Computed values

Within PET-MAD-S 1.6 (machine-learned potential), MgHg4S3Te2 (R3m) is found to have a lowest zone-centre optic mode frequency (negative when imaginary) of 17.06 cm-1.
Hg4Se3S (Amm2) (at 2 GPa) was studied in Stillinger-Weber (force field), where its lowest zone-centre optic mode frequency (negative when imaginary) equals 11.50 cm-1.
Al5P3Sb2 (Imm2) was studied in PBEsol, where its lowest zone-centre optic mode frequency (negative when imaginary) equals 53.32 cm-1, its κl,avg (300 K) equals 20.21 W/m·K and its Tr(κL)/3 at room temperature with zero isotopic mass variance equals 20.42 W/m·K.
Within HSE06, CaZr2Ir2 (I4/mmm) (+3% biaxial strain in the (001) plane) is found to have a lowest zone-centre optic mode frequency (negative when imaginary) of 97.65 cm-1.
Cu3VO3Te (R3m) was studied in PET-OMAD-S (machine-learned potential), where its lowest zone-centre optic mode frequency (negative when imaginary) equals -29.93 cm-1.
NbP2 (C2/m) (+2.4% uniaxial strain along [010]) was studied in r2SCAN, where its lowest zone-centre optic mode frequency (negative when imaginary) equals 168.7 cm-1.
TaNbCo3Ag (R3m) was studied in SevenNet-l3i5 (machine-learned potential), where its lowest zone-centre optic mode frequency (negative when imaginary) equals 65.01 cm-1.
Within PET-OMAD-S (machine-learned potential), LiLaPtSn (F-43m) is found to have a lowest zone-centre optic mode frequency (negative when imaginary) of 72.29 cm-1.
Ag3TiAl4 (P4/mmm) (at the lattice parameters of Ag3CoAl4) was studied in HSE06, where its lowest zone-centre optic mode frequency (negative when imaginary) equals 64.44 cm-1.
Within PET-OMat-S (machine-learned potential), Sc2InS (R-3m) is found to have a lowest zone-centre optic mode frequency (negative when imaginary) of 97.04 cm-1.
Within r²SCAN+D3(BJ)-ATM, YSbV2O8 (I-4m2) is found to have a lowest zone-centre optic mode frequency (negative when imaginary) of -101.8 cm-1, a one-third of the trace of the high-frequency dielectric tensor of 5.303, a directionally averaged long-wavelength refractive index of 2.303 and a Δn (ne − no) of 0.324.
LaPd2Sn (R-3m) was studied in PBEsol, where its lowest zone-centre optic mode frequency (negative when imaginary) equals 56.11 cm-1.